{"compound": "La16.8Si13.1Sc7.5O62.6 glass", "method": "r²SCAN", "remark": "a learned potential made the glass", "ΔE_form [eV per atom]": -3.471}
{"compound": "Si14.5Al12.6La11O57N5 glass", "method": "r²SCAN", "remark": "a learned potential made the glass", "ΔE_form [eV per atom]": -3.082}
{"compound": "Si25.4Sc9.7Ta2.2O45.7N16.9 glass", "method": "r²SCAN", "remark": "a learned potential made the glass", "ΔE_form [eV per atom]": -2.531}
{"compound": "germanium-silicon-selenium-sulfur glass (40 at.% Ge, 20 at.% Si, 31.2 at.% Se and 8.8 at.% S)", "method": "r2SCAN+D3", "remark": "a learned potential made the glass", "ΔE_form [eV per atom]": -0.097}